wurtzite aluminum nitride, Si-for-Al substitution (SiAl), charge -1, Cs symmetry
functional: PBEsol at r2SCAN's lattice
mean distance from Si to 3 N neighbours (for the defect's Si): 1.825 Å